* ordered Ni5Si0.5Ge0.5 (P-1, #2): PBEsol mean atomic volume 10.6 Å3/atom
* Cd3 Mg2 Se1 Te4 (R3m, #160): r2SCAN mean atomic volume 33.2 Å3/atom
* Ag1 Mo1 O6 Sr2 (C2/m, #12): PBEsol mean atomic volume 13.5 Å3/atom
* Al2 Mo1 Ta2 W3 (Pm, #6): EAM (force field) mean atomic volume 17.2 Å3/atom
* Al1 Au1 (P4/nmm, #129): PBEsol mean atomic volume 16.5 Å3/atom
* As1 Fr1 Sn1 (P63mc, #186): PBEsol mean atomic volume 35.8 Å3/atom
* InGa5NP4As (R3): r2SCAN mean atomic volume 19.7 Å3/atom
* Ag5 Al1 (P-3m1, #164): EAM (force field) mean atomic volume 16.9 Å3/atom
* Se5 Te1 Zr3 (Cm, #8): rev-vdW-DF2 mean atomic volume 26.1 Å3/atom
* Al2 As3 Ga3 Sb2 (Cm, #8): HSE06 mean atomic volume 25.2 Å3/atom
* Cr1 H6 K3 (Fm-3m, #225): PBEsol mean atomic volume 14.9 Å3/atom
* Al1 Cd1 Cu1 Te3 (Cm, #8): PBEsol mean atomic volume 29.1 Å3/atom
* Li2 Mn2 Se6 Ti1 (P-31m, #162): PBEsol mean atomic volume 18.5 Å3/atom
* In2GaSb3 (Imm2): r2SCAN mean atomic volume 33.0 Å3/atom
* Al3GaSe2S2Te2 (P1): SevenNet-0 (machine-learned potential) mean atomic volume 28.5 Å3/atom
* Ag2 As4 La4 O1 S1 (Cm, #8): SevenNet-0 (machine-learned potential) mean atomic volume 24.8 Å3/atom
* ordered Ba0.5Ca0.5As (P-6m2, #187): PBEsol mean atomic volume 30.5 Å3/atom
* Al1 As2 In2 N1 (P3m1, #156): r2SCAN+D3(BJ)-ATM mean atomic volume 21.8 Å3/atom
* Ni3 Zr2 (Cmce, #64): r2SCAN mean atomic volume 15.2 Å3/atom
* SrCuGe (I41md): SevenNet-0 (machine-learned potential) mean atomic volume 23.3 Å3/atom
* Cd1 Ni1 Pd10 (C2/m, #12): r2SCAN mean atomic volume 15.0 Å3/atom
* Ag2 Br4 Cd1 (Fmm2, #42): GFN1-xTB (tight binding) mean atomic volume 33.5 Å3/atom
* Al5 As1 P2 Sb2 (Imm2, #44): HSE06 mean atomic volume 24.2 Å3/atom
* MgLaSn (Fmmm): r2SCAN+SOC mean atomic volume 29.0 Å3/atom
* HfSnS2 (R-3m): PBEsol mean atomic volume 22.7 Å3/atom
* Bi3 Cs3 S3 Se2 Te1 (Cm, #8): PBEsol mean atomic volume 32.3 Å3/atom
* Ba2 Co1 O6 U1 (Fm-3m, #225): PBEsol mean atomic volume 14.1 Å3/atom
* Fe1 Hf1 Mg1 Sc1 (P4mm, #99): PBEsol mean atomic volume 18.8 Å3/atom
* CaMg3F8 (Immm): PBE0 mean atomic volume 12.2 Å3/atom
* NbFe4Pt5 (P4/mmm): MACE-MPA-0 (machine-learned potential) mean atomic volume 14.5 Å3/atom
* Co1 Fe1 Ni3 (I4mm, #107): PET-OMat-S (machine-learned potential) mean atomic volume 11.0 Å3/atom
* Au2 In1 La3 Mg3 (P-62m, #189): PBEsol mean atomic volume 25.2 Å3/atom